DFT results

1. Si2N2O, recoiling N atom, sinoite structure, axes c < b < a, bonded to 3 Si, 200-atom cell at 0 K, kicked along [-0.36 -1 0.1], 69° from pointing at a bonded neighbour, on a line that passes 0.2 Å from the O atom 4.1 Å ahead, one trajectory after a recoil of 17.2 eV: r2SCAN molecular dynamics excess potential energy over the defect-free crystal at t = 25.71 fs 13.57 eV, excess potential energy over the defect-free crystal at t = 40.55 fs 15.17 eV, excess potential energy over the defect-free crystal at t = 60.74 fs 15.23 eV, excess potential energy over the defect-free crystal at t = 88.81 fs 14.76 eV, excess potential energy over the defect-free crystal at t = 130.91 fs 12.90 eV, excess potential energy over the defect-free crystal at t = 195.95 fs 12.75 eV
2. tungsten diselenide (WSe₂), knocked-on selenium atom, 2H polytype (3 W neighbours), 150-atom box at 0 K on the r2SCAN+rVV10 lattice, knock-on aimed ~3° off one bond and away from its partner, 98° from head-on at a bonded neighbour, 133° from the c axis, clearing the Se atom 3.0 Å ahead by 2.3 Å, single 10.9 eV knock-on run: r2SCAN molecular dynamics excess potential energy over the defect-free crystal at t = 61.47 fs 7.76 eV, excess potential energy over the defect-free crystal at t = 95.54 fs 9.54 eV, excess potential energy over the defect-free crystal at t = 140.54 fs 9.11 eV, excess potential energy over the defect-free crystal at t = 208.04 fs 8.31 eV, excess potential energy over the defect-free crystal at t = 313.04 fs 8.86 eV, excess potential energy over the defect-free crystal at t = 463.04 fs 8.44 eV
3. gallium(III) nitride (GaN) in P6₃mc, knocked-on gallium atom, wurtzite phase, recoil atom with 4 N bonds, 192-atom simulation cell, 0 K, recoil direction [-0.52 1 -0.48 0.13] at 41° to a bonded neighbour, trajectory missing the Ga atom 3.2 Å ahead by 0.5 Å, one trajectory, 46.9 eV recoil: PBEsol on r2SCAN geometries (remark: not checked against measurements) highest potential energy of any trajectory frame, referenced to the ideal crystal 34.39 eV